Computed values

| Formula | Symmetry | Method | Volume [Å^3/atom] |
|---|---|---|---|
| monoclinic Ti2WAl2Ga | C2/m, #12 | r2SCAN | 16.0 |